First-principles data

tetragonal cobalt niobium germanide Co<sub>2</sub>NbGe<sub>2</sub> (space group I4/mmm); HSE06; lowest Γ-point phonon frequency excluding acoustic modes (imaginary reported as negative): 129.3 cm⁻¹
rhombohedral Cd<sub>4</sub>Mg<sub>3</sub>S<sub>2</sub>Se<sub>5</sub> (space group R3m), (11-20) biaxial strain, ε = +2.4%; vdW-DF3-opt1; atomic volume: 21.6 Å^3/atom